compound & symmetry & functional & B0 [GPa] & lab value \\
\hline
LiCo4Mn5Al5P5N20 & I-4 & r2SCAN & 186 & - \\
TeO2 & No. 122 & r²SCAN+D4 & 61 & TeO2 (P41212): bulk modulus 46 GPa \\
KCr4O8 & I4/m & r2SCAN & 161 & - \\
h-MnScO3 & - & r²SCAN+U & 188 & - \\
Co2PdS4 & No. 74 & r2SCAN & 99 & - \\
SrLaAlO4 & No. 107 & r2SCAN & 161 & - \\
Al4TaNb3O16 & No. 6 & r2SCAN & 195 & - \\
MnCoB4 & No. 31 & r2SCAN & 316 & - \\
LiScRhBi & No. 216 & r2SCAN & 102 & - \\
TiTa2Cr6 & No. 141 & r2SCAN & 245 & - \\
Hf2Nb2Fe7Rh & No. 160 & r2SCAN & 168 & - \\
SrCa2Cr2O7 & No. 63 & r²SCAN+U & 164 & - \\
CsCl-type ThN & - & r2SCAN & 178 & ThN (NaCl-type, Fm-3m): bulk modulus 175 GPa (synchrotron XRD) \\
NaV(SO4)F2 & No. 14 & r²SCAN+U & 29 & - \\
RbCuCoF6 & No. 1 & r²SCAN+U & 39 & - \\
Mn2Sc2SiF6 & Fd-3m & r²SCAN+U & 79 & - \\
Ti7Mn8ZnH2 & No. 65 & r2SCAN & 73 & - \\
Ni2Pd6B & No. 47 & r2SCAN & 182 & - \\
Y3ZrP4 & No. 166 & r2SCAN & 102 & - \\
YPaZr2O8 & No. 82 & r2SCAN & 157 & - \\
Mg2NbN3 & No. 40 & r2SCAN & 108 & - \\
ZnTeO3 & No. 148 & r²SCAN+rVV10 & 41 & - \\
HfTiCrMn3 & No. 186 & r2SCAN & 72 & - \\
SnTeS4 & No. 164 & r²SCAN+rVV10 & 33 & - \\
TiO2 & No. 137 & r2SCAN & 109 & TiO2 (rutile, P42/mnm): bulk modulus 216 GPa (isothermal) \\
ScBe2CN & P3m1 & r2SCAN & 201 & - \\
Mn4Ni & No. 87 & r2SCAN & 95 & - \\
LiV5O7F & No. 160 & r²SCAN+U & 152 & - \\
TiFeBe4 & No. 216 & r2SCAN & 138 & - \\
Cr2SiO4 & No. 121 & r²SCAN+U & 108 & Cr2SiO4 (thenardite structure, Fddd): bulk modulus 94.7 GPa (high-pressure structure refinement) \\
Co2TeO6 & P-31m & r²SCAN+rVV10 & 82 & - \\
FeScO3 & No. 185 & r²SCAN+U & 186 & - \\